Computed values

Calculations on the 119Sn Mössbauer spectrum of Pt2CuSn (I4/mmm) with r²SCAN yield an isomer shift against CaSnO3 or SnO2 (Sn) of 1.20 mm/s, a quadrupole splitting (Sn) of 0.41 mm/s, a field gradient Vzz (Sn) of -5.00 ×10²¹ V/m² and a field gradient's asymmetry (Sn) of 0.00.

With r²SCAN+rVV10, we obtain for Tl₃UNp₃S₈ (#166) a net moment of 0.93 μB per atom.

With r²SCAN, we obtain for SmPd₂Al₃ (#191) a bulk modulus of 121 GPa.

With r²SCAN, we obtain for SrCaPd₂ (#38) an elastic constant (C11) of 71.1 GPa, an elastic constant (C12) of 36.2 GPa, an elastic constant (C13) of 40.9 GPa, an elastic constant (C22) of 64.3 GPa, an elastic constant (C23) of 30.9 GPa and an elastic constant (C33) of 71.1 GPa.

Calculations on Ca₃MgNi₂ (#12) with r²SCAN+rVV10 yield an interband ε2 (0.5 eV) of 73, an interband ε2 (0.75 eV) of 40, an interband ε2 (1 eV) of 26, an interband ε2 (1.25 eV) of 16, an interband ε2 (1.5 eV) of 11 and an interband ε2 (2 eV) of 9.1.

Calculations on ErCuS₂ (#62) with r²SCAN yield a hole mass (along b) of 0.71 m_e, a hole mass (along c) of 1.4 m_e and a hole mass (along a) of 2.1 m_e.

Calculations on C₁₃H₂₈N₂O₁₃ (#1) with r²SCAN+rVV10 yield a nearest neighbours (H–O) of 0.98 Å, a nearest neighbours (H–N) of 1.01 Å, a nearest neighbours (C–H) of 1.09 Å and a nearest neighbours (C–O) of 1.25 Å.

With r²SCAN+rVV10, we obtain for Co₂TeSe₃ (#12) an interband ε2 (3 eV) of 10 and an interband ε2 (5 eV) of 5.8.

With r²SCAN, we obtain for Dy₂Al₃Ge₄ (#64) an elastic constant (C11) of 101 GPa, an elastic constant (C12) of 53.8 GPa, an elastic constant (C13) of 68.7 GPa, an elastic constant (C22) of 161 GPa, an elastic constant (C23) of 61.3 GPa and an elastic constant (C33) of 133 GPa.

Calculations on KCeCoF₆ (#163) with r²SCAN+U yield a quadrupole coupling size (Co) of 96.5 MHz, a highest NQR line (Co) of 20.7 MHz, a field gradient Vzz (F) of 4.23 ×10²¹ V/m² and a field gradient's asymmetry (F) of 0.42.

With r²SCAN+rVV10, we obtain for MnTiTe₄ (#10) a quadrupole coupling size (Ti) of 13.0 MHz and a highest NQR line (Ti) of 2.67 MHz.

With r²SCAN, we obtain for Y₃Fe₂Sn₄ (#2) a field gradient Vzz (Fe) of 3.72 ×10²¹ V/m² and a field gradient's asymmetry (Fe) of 0.53.

With r²SCAN+U, we obtain for inverse trirutile V₂WO₆ a density of 6.61 g/cm³. Experiment gives it a density of 6.64 g/cm³ (trirutile, powder, X-ray density).

With r²SCAN, we obtain for ScRu2GaC (Cmcm) a quadrupole coupling size (Ru) of 69.2 MHz, a highest NQR line (Ru) of 19.8 MHz, a field gradient Vzz (Ga) of 7.99 ×10²¹ V/m², a field gradient's asymmetry (Ga) of 0.99, a quadrupole coupling size (Ga) of 33.1 MHz and a highest NQR line (Ga) of 19.0 MHz.

Calculations on HfZrPd (P4/nmm) with r²SCAN yield a states at Fermi level with spin-orbit coupling of 0.60 per eV per atom.

Calculations on NiCr₂O₆ (#2) with r²SCAN+U yield a net moment of 0.00 μB per atom.

Calculations on ZnPuO₄ (#30) with r²SCAN yield a net moment of 0.33 μB per atom.

With r²SCAN, we obtain for AgGa₅S₈ (#111) a mean Bader basin volume (Ag) of 22.7 Å³, a mean Bader basin volume (Ga) of 12.6 Å³ and a mean Bader basin volume (S) of 27.5 Å³.

Calculations on Li₂PbNpBr₈ (#2) with r²SCAN+rVV10 yield an effective density of valence states at 300 K of 4.6e+19 per cm³, a distance to the next valence band of its spin of 0.19 eV and a distance to the valence top of the other spin of 0.20 eV.

Calculations on Y2AgGe (P21/m) with r²SCAN yield an electrons per atom (filled shells, Ge 4p) of 3.4 and a band centre from the Fermi level (filled shells, Ge 4p) of -2.28 eV.

Calculations on ScRu₃Ga₄ (#51) with r²SCAN yield a unscreened plasma energy of free electrons of 4.09 eV, a least unscreened plasma energy over polarisations of 3.46 eV, a lowest plasmon of 18.85 eV, a sunlight absorbed by an opaque piece of 47 %, a daylight through a 10 nm film of 23 % and a width of hyperbolic range of 0.00 eV.

With r²SCAN+rVV10 shifted to the HSE06 gap, we obtain for Cs₃Ac₃PuS₈ (#166) a refractive index at 589 nm (across c) of 2.26 and a refractive index at 589 nm (along c) of 2.03.

With r²SCAN, we obtain for Zr3TiRh2 (P4mm) a volume of 18.3 Å³ per atom.

Calculations on La₃PtGe₃ (#12) with r²SCAN yield a net spin moment (with spin-orbit coupling) of 0.87 μB per formula unit.